RhIrO4 (P-421m) | r²SCAN | bulk modulus 279 GPa
cubic Ta₃Sb (#223) | r²SCAN | bulk modulus 199 GPa
tetragonal NiBa₄O₅ (#129) | r²SCAN | bulk modulus 87 GPa
hexagonal RuCo₃Re₄ (#187) | r²SCAN | bulk modulus 298 GPa
tetragonal AlGa₂Sc (#123) | r²SCAN | bulk modulus 87 GPa
tetragonal TiScN₂ (#141) | r²SCAN | bulk modulus 253 GPa
NaCd12In (Fm-3c) | GGA-PBEsol | bulk modulus 50 GPa
triclinic NiGeSi₂O₇ (#1) | r2SCAN+U | bulk modulus 185 GPa